DFT results

[r²SCAN] rhombohedral CsBe₂AcF₈ [R-3, no. 148]: mean Bader charge (Cs) = 0.94 e, mean Bader charge (Be) = 1.78 e, mean Bader charge (Ac) = 2.53 e, mean Bader charge (F) = -0.88 e
[r²SCAN] rhombohedral YNiRh₂Ga₄ [R-3m, no. 166]: mean Bader charge (Y) = 1.67 e, mean Bader charge (Ni) = -0.18 e, mean Bader charge (Rh) = -1.00 e, mean Bader charge (Ga) = 0.13 e
[r²SCAN] rhombohedral Mg₄NiPt₂ [R-3m, no. 166]: mean Bader charge (Mg) = 1.57 e, mean Bader charge (Ni) = -0.72 e, mean Bader charge (Pt) = -2.78 e
[r²SCAN] hexagonal SrCuSi [P-6m2, no. 187]: mean Bader charge (Sr) = 1.39 e, mean Bader charge (Cu) = -0.61 e, mean Bader charge (Si) = -0.78 e